Computed values

PbZr2O6 (Pc)
functional: r2SCAN meta-GGA
density: 7.34 g/cm³
energy above competing phases: 32 meV/atom
cohesive energy: 6.26 eV/atom

Mg6MoTe35O78 (P1)
functional: r2SCAN meta-GGA
formation energy: -1.29 eV per atom

NbSe2S2 (C2/m)
functional: r2SCAN meta-GGA
density: 3.95 g/cm³
energy above competing phases: 47 meV/atom
cohesive energy: 4.16 eV/atom

NbNi6Si(211) surface (Pm-3m), treated as non-magnetic
functional: DFT (PBEsol)
surface energy: 2.52 J/m²

Zr2TiO6 (P42/mnm)
functional: r2SCAN meta-GGA
elongation of the equilibrium shape: 1.52
flatness of the equilibrium shape: 1
share of the equilibrium shape on its main form of face: 63 %
mean surface energy of the equilibrium shape: 1.01 J/m²
formation energy of a 5 nm particle: -3.433 eV per atom
sphericity of the equilibrium shape: 0.87

SrNi7Al8 (R3m), compare: mixture
functional: RPBE
volume in RPBE: 15.11 Å³ per atom
formation energy in RPBE: -0.543 eV per atom

Fe2Cr4O15 (C2)
functional: r2SCAN+U+rVV10
density: 3.34 g/cm³
energy above competing phases: 54 meV/atom

K2Mo2O7(001) surface (P-1)
functional: DFT (PBEsol)
ionization potential: 6.49 eV